r2SCAN and PBEsol+U gives TlV5S8 (Cm, monoclinic) a 46 component of the elastic stiffness tensor in Voigt notation of 12.0 GPa.
r2SCAN predicts that Al5As3Se3 (Pmm2, orthorhombic) has a 11 component of the elastic stiffness tensor in Voigt notation of 118 GPa, a 12 component of the elastic stiffness tensor in Voigt notation of 13.7 GPa, a 13 component of the elastic stiffness tensor in Voigt notation of 35.8 GPa, a 22 component of the elastic stiffness tensor in Voigt notation of 110 GPa, a 23 component of the elastic stiffness tensor in Voigt notation of 34.3 GPa and a 33 component of the elastic stiffness tensor in Voigt notation of 78.9 GPa.
r2SCAN+rVV10 and r2SCAN predicts that Bi3AlS6 (Cmc21, orthorhombic) has a 44 component of the elastic stiffness tensor in Voigt notation of 18.6 GPa, a 55 component of the elastic stiffness tensor in Voigt notation of 18.2 GPa and a 66 component of the elastic stiffness tensor in Voigt notation of 14.9 GPa.
r2SCAN+U and HSE06 gives helvite (Be3Mn4Si3O12S) a 11 component of the elastic stiffness tensor in Voigt notation of 171 GPa, a 12 component of the elastic stiffness tensor in Voigt notation of 95.6 GPa and a 44 component of the elastic stiffness tensor in Voigt notation of 54.9 GPa.
r2SCAN gives NdP3O9·3H2O (P-6) a 11 component of the elastic stiffness tensor in Voigt notation of 68.5 GPa, a 12 component of the elastic stiffness tensor in Voigt notation of 8.0 GPa, a 13 component of the elastic stiffness tensor in Voigt notation of 41.6 GPa, a 33 component of the elastic stiffness tensor in Voigt notation of 151 GPa and a 44 component of the elastic stiffness tensor in Voigt notation of 6.3 GPa.
r2SCAN predicts that chalcopyrite MgGeAs2 has a 11 component of the elastic stiffness tensor in Voigt notation of 92.3 GPa, a 12 component of the elastic stiffness tensor in Voigt notation of 43.6 GPa, a 13 component of the elastic stiffness tensor in Voigt notation of 48.5 GPa, a 33 component of the elastic stiffness tensor in Voigt notation of 74.0 GPa, a 44 component of the elastic stiffness tensor in Voigt notation of 42.0 GPa and a 66 component of the elastic stiffness tensor in Voigt notation of 34.7 GPa.
r2SCAN+rVV10 and HSE06 gives hexagonal CsCuCl3 (P6122, hexagonal) a 11 component of the elastic stiffness tensor in Voigt notation of 34.7 GPa, a 12 component of the elastic stiffness tensor in Voigt notation of 12.3 GPa, a 13 component of the elastic stiffness tensor in Voigt notation of 8.0 GPa, a 33 component of the elastic stiffness tensor in Voigt notation of 49.6 GPa and a 44 component of the elastic stiffness tensor in Voigt notation of 7.4 GPa.